{"compound": "non-crystalline In–Ga–Zn oxide with [In]:[Ga]:[Zn] = 1:4:1", "system": "O atom (bonded to 3 Ga; 2.77 Å from the defect) at an O vacancy holding one H (charge -1; as H on metal; the missing O was bonded to 2 Ga and 1 Zn; nearest metals Zn at 1.6 Å, Ga at 1.7 Å, Ga at 1.9 Å, Ga at 3.2 Å and Ga at 3.2 Å)", "method": "r2SCAN", "remark": "not checked against measurements; a learned potential made the glass; metals trap two of the electrons, and in HSE06 such forms are almost never as stable as charge +1; without the cell's charged background, about 0.2 eV higher per unit of positive charge; with the core hole its sign may differ", "initial-state O 1s core-level binding energy shift relative to the O average in the defect-free film [eV]": 0.67, "defect-induced initial-state shift in the O 1s binding energy of the same atom [eV]": -0.01}
{"compound": "amorphous indium-gallium oxide (1:1 In:Ga)", "system": "O atom (bonded to 2 In and 1 Ga; 2.90 Å from the defect) at an O vacancy (charge 0; the missing O was bonded to 2 In and 2 Ga; nearest metals In at 2.0 Å, Ga at 2.0 Å, Ga at 2.4 Å, In at 2.9 Å and In at 3.4 Å)", "method": "r2SCAN", "remark": "not checked against measurements; a learned potential made the glass; with the core hole its sign may differ", "initial-state O 1s core-level binding energy shift relative to the O average in the defect-free film [eV]": -0.36, "defect-induced initial-state shift in the O 1s binding energy of the same atom [eV]": 0.48}
{"compound": "non-crystalline In–Ga–Zn oxide with [In]:[Ga]:[Zn] = 2:3:1", "system": "O atom (bonded to 1 In and 2 Ga; 3.47 Å from the defect) at an O vacancy holding two H (charge 0; as two H on metals; the missing O was bonded to 1 In and 2 Ga; nearest metals Ga at 1.8 Å, In at 2.2 Å, Ga at 2.4 Å, Ga at 3.4 Å and Ga at 3.8 Å)", "method": "r2SCAN", "remark": "not checked against measurements; a learned potential made the glass; with the core hole its sign may differ", "initial-state O 1s core-level binding energy shift relative to the O average in the defect-free film [eV]": -0.22, "defect-induced initial-state shift in the O 1s binding energy of the same atom [eV]": 0.01}
{"compound": "amorphous gallium-zinc oxide (5:1 Ga:Zn)", "system": "O atom (bonded to 3 Ga; 3.56 Å from the defect) at an O vacancy (charge 0; the missing O was bonded to 3 Ga; nearest metals Ga at 1.5 Å, Ga at 1.6 Å, Ga at 2.1 Å, Ga at 3.6 Å and Ga at 3.7 Å)", "method": "r2SCAN", "remark": "not checked against measurements; a learned potential made the glass; with the core hole its sign may differ", "initial-state O 1s core-level binding energy shift relative to the O average in the defect-free film [eV]": -0.40, "defect-induced initial-state shift in the O 1s binding energy of the same atom [eV]": -0.20}